Q: What does r²SCAN give for a GeTe<sub>2</sub>(110) slab in I-42d (t<sub>film</sub> = 12.3 Å) (remark: doubtful)?
A: The vacuum work function is 4.96 eV.